r2SCAN+rVV10 gives polar orthorhombic ZrO2 with Si substituting for 6.25% of the cations ((001) thin film under -1% biaxial strain, one quasirandom Zr30Si2O64 supercell) a density of 5.926 g/cm³ and an effective polar phonon frequency of 299 cm-1. GGA-PBEsol predicts that structurally amorphous CoSi (structure obtained by quenching the liquid) (remark: a learned potential made the glass) has a density of 6.40 g/cm³ and a volume change from the P213 crystal with as many atoms (uncertain by 0.5 points or more) of 7.1 %. r²SCAN gives amorphous Ta4N (remark: not checked against measurements; a learned potential made the glass) a density of 15.50 g/cm³ and a rough bulk modulus of 220 GPa. r2SCAN+rVV10 gives tetragonal P42/nmc Hf0.5Zr0.5O2 with La substituting 12.5% of the cation sites and charge-compensating vacancies on 3.12% of the O sites (lattice-matched to the polar phase's (111) plane under 0% biaxial strain, own minimum-energy orientation, cation disorder from a single Hf14Zr14La4O62 SQS) (remark: the tetragonal cell is distorted, and is tetragonal only on average) a density of 7.981 g/cm³ and an effective polar phonon frequency of 247 cm-1. r2SCAN+rVV10 gives wz-AlN:Ca,Hf with 16.7% Ca and 16.7% Hf as percentages of all cation sites ((0001) thin film under -3% biaxial strain, one quasirandom Al32Ca8Hf8N48 supercell) a density of 4.845 g/cm³, an effective polar phonon frequency (perpendicular to c) of 580 cm-1 and an effective polar phonon frequency (along c) of 519 cm-1. r2SCAN+rVV10 gives polar orthorhombic HfO2 (space group 29) with cation-site Sr at 3.12% and compensating O vacancies on 1.56% of the O sublattice ((111) thin film under +2% biaxial strain, one quasirandom Hf31SrO63 supercell) a density of 10.079 g/cm³ and an effective polar phonon frequency of 283 cm-1. r2SCAN+rVV10 predicts that polar orthorhombic (Pca21) ZrO2 with Sr on 3.12% of the cation sites and W on 3.12% of the cation sites (stress-free, one quasi-random Zr30SrWO64 cell) has a density of 6.123 g/cm³ and an effective polar phonon frequency of 295 cm-1. r2SCAN+rVV10 predicts that wurtzite GaN doped with 33.3% Lu on the cation sites ((0001) thin film under -1% biaxial strain, one quasirandom Ga32Lu16N48 supercell) has a density of 7.753 g/cm³, an effective polar phonon frequency (perpendicular to c) of 521 cm-1 and an effective polar phonon frequency (along c) of 459 cm-1. r2SCAN+rVV10 predicts that wurtzite Al0.67Sc0.33N doped with 8.33% Ga on the cation sites ((0001) thin film under +1% biaxial strain, one quasirandom Al28Sc16Ga4N48 supercell) has a density of 3.595 g/cm³, an effective polar phonon frequency (perpendicular to c) of 594 cm-1 and an effective polar phonon frequency (along c) of 465 cm-1. r2SCAN+rVV10 predicts that P21/c HfO2 with 6.25% of the cations replaced by La and 6.25% by Ta (lattice-matched to the polar phase's (001) plane under 0% biaxial strain, own minimum-energy orientation, cation disorder from a single Hf28La2Ta2O64 SQS) has a density of 9.985 g/cm³ and an effective polar phonon frequency of 331 cm-1. r2SCAN+rVV10 predicts that tetragonal (P42/nmc) Hf0.5Zr0.5O2 with Gd on 6.25% of the cation sites and F on 3.12% of the anion sites (stress-free, one quasi-random Hf15Zr15Gd2O62F2 cell) has a density of 8.276 g/cm³ and an effective polar phonon frequency of 196 cm-1. r2SCAN+rVV10 predicts that tetragonal (P42/nmc) ZrO2 with Er on 6.25% of the cation sites and compensating vacancies on 1.56% of the O sites (clamped to the polar phase's (111) plane at 0% biaxial strain, in its own lowest orientation, one quasi-random Zr30Er2O63 cell) has a density of 6.266 g/cm³ and an effective polar phonon frequency of 226 cm-1. rev-vdW-DF2 gives solid C9H27Ge3P (SMILES [CH3][Ge]([CH3])([CH3])[P]([Ge]([CH3])([CH3])[CH3])[Ge]([CH3])([CH3])[CH3]) (hypothetical P21/c molecular crystal with 4 formula units in the primitive cell, packing taken from the Si analog) a density of 1.548 g/cm³ and a lattice constant along the unique axis of 14.991 Å. r2SCAN+rVV10 gives tetragonal P42/nmc Hf0.5Zr0.5O2 with Ga substituting 6.25% of the cation sites and charge-compensating vacancies on 1.56% of the O sites (lattice-matched to the polar phase's (001) plane under -2% biaxial strain, own minimum-energy orientation, cation disorder from a single Hf15Zr15Ga2O63 SQS) (remark: the tetragonal cell is distorted, and is tetragonal only on average) a density of 8.164 g/cm³ and an effective polar phonon frequency of 242 cm-1. r2SCAN+rVV10 predicts that wurtzite AlN doped with 29.2% Sc on the cation sites (fully relaxed, single Al34Sc14N48 SQS) has a density of 3.377 g/cm³, an effective polar phonon frequency (perpendicular to c) of 621 cm-1 and an effective polar phonon frequency (along c) of 509 cm-1. rev-vdW-DF2 predicts that solid Zr(C13H14)(OMe)(Me) (C13H14 has SMILES CC(C)(c1ccc[cH-]1)c1ccc[cH-]1) (molecular solid, P21/c, 4 f.u. per primitive cell) has a density of 1.524 g/cm³ and a lattice constant along the unique axis of 14.198 Å.